Simulation summary

amorphous form of InGaZnO4, O atom (bonded to 2 Ga and 1 Zn; 3.32 Å from the defect) at an O vacancy holding one H (charge -1; as H on metal; the missing O was bonded to 2 In and 1 Ga; nearest metals In at 1.9 Å, In at 2.5 Å, Ga at 3.1 Å, Ga at 3.7 Å and Ga at 3.8 Å) / HSE06 on r2SCAN geometries (remark: such values missed their lab check; a learned potential made the glass; it may ionize in a larger cell; metals trap two of the electrons, and in HSE06 such forms are almost never as stable as charge +1; the sign means little, as η is near 1) / quadrupole coupling C_Q of ¹⁷O 5.18 MHz